DFT results

At the r2SCAN meta-GGA level, clean, flat fcc Cu(100) surface ((1×1) slab) (remark: not checked against measurements) shows a fraction of electrons undergoing interband reflection of 0.00. At the scalar-relativistic r2SCAN level, an isolated system of one neutral lithium atom and one neutral silver atom (different orbitals for different spins, lowest state found) shows a ⟨S²⟩ at 0.8 Å of 0.00, a ⟨S²⟩ at 0.9 Å of 0.00, a ⟨S²⟩ at 1 Å of 0.00, a ⟨S²⟩ at 1.1 Å of 0.00, a ⟨S²⟩ at 1.2 Å of 0.00 and a ⟨S²⟩ at 1.3 Å of 0.00. At the r2SCAN on HSE06 geometries level, nitrogen at an interstitial site in 4H-carborundum (P63mc) (4H polytype, charge 0, spin 1/2, about Cs symmetry, nucleus: Si with 4 C at 1.79 to 1.88 Å, 1.79 Å from the atom with the most spin, mean of 2 alike) (remark: the isotropic part lacks core polarization) shows a ²⁹Si Fermi contact term of 37.3 MHz and an A_dip(²⁹Si) (A∥ = A_iso + 2A_dip) of 1.11 MHz. At the CCSD(T)//PBE0-D3(BJ) level, the gas-phase reaction Bi(vinyl)3 → BiH(vinyl)2 + C2H2 (remark: not checked against measurements) shows a reaction enthalpy change, ΔH_rxn (298 K) of 150.6 kJ/mol. According to r2SCAN+rVV10 with HSE06 band edges, zinc at an interstitial site in tungstenite (tungsten disulphide) (P63/mmc) (remark: a lower state may be missing) has a charge-state transition level (+2/+1) referenced to the VBM of 0.51 eV, a charge-state transition level (+2/+1) under the CBM of 1.07 eV, a charge-state transition level (+1/0) referenced to the VBM of 0.87 eV and a charge-state transition level (+1/0) under the CBM of 0.71 eV. At the r2SCAN with HSE06 band edges level, interstitial W in Pb2ZrTiO6 (R3m) (remark: a lower state may be missing; the carriers may be the host's own; a charge may not be stable) shows a lower limit of the stable charge states of -2 e. At the r2SCAN+rVV10 level, single Li atom on free-standing ML 1H-MoS2 with an in-plane S divacancy, both vacancies in the top face at adjacent sites (remark: not checked against measurements) shows an activation energy for passing through the sheet from above, starting from the landing site of 4.61 eV and a penetration barrier from below, relative to the landing site of 4.58 eV. At the r2SCAN+rVV10 level, CO2/hydroxylated α-Al2O3(0001), bridging OH density 15.3 nm⁻² (associative (non-dissociative) adsorption at 0.73 nm⁻²) (remark: not checked against measurements) shows an adsorption energy (negative if bound) of -0.41 eV.